DFT results

compound	case	method	remark	valence band discontinuity (Ev of ZrSe2 minus Ev of the polar layer) [eV]	vacuum-aligned VBM of ZrSe2 (vacuum taken below the polar layer) [eV]	ΔEC (ZrSe2 − polar layer) [eV]	ZrSe2 conduction band edge position versus the vacuum level outside the polar layer's bottom surface [eV]
ML ZrSe2/ML Al2Se3 vdW heterostructure (Al2Se3 in the polar α-In2Se3 phase)	1×1 ZrSe2 overlayer on the sixfold side of a 1×1 polar layer strained to match it, polarization directed away from the overlayer	optB86b-vdW	not checked against measurements	0.968	-3.909	-0.378	-3.523